Calculations on Heusler MnCo2Sn (+3% isotropic strain within the (001) plane) with r²SCAN yield a mass density of 8.911 g/cc, an average nearest-neighbor distance of 2.605 Å, a shortest Mn–neighbor distance in the first coordination shell of 2.605 Å, a maximum first-shell Mn–neighbour separation r_max of 2.605 Å and an out-of-plane strain ε_⊥ for the (001) orientation of -2.838 %.